Simulation summary

* Cs$_{5}$NiO$_{2}$(O$_{2}$)$_{2}$ (space group P$\bar{1}$, #2): r2SCAN+U energy above competing phases 19 meV/atom
* thorium(IV) nitride (space group I$\bar{4}$3d, #220): HSE complexity factor of the electrons in HSE06 2, electron mass in HSE06, in the lightest direction 0.63 mₑ, electron mass in HSE06, in the heaviest direction 0.63 mₑ, least vertical distance from the electrons' band to the next, near its edge, in HSE06 0.00 eV, assured complexity factor of the electrons in HSE06 2, assured density-of-states mass of the electrons in HSE06 0.99 mₑ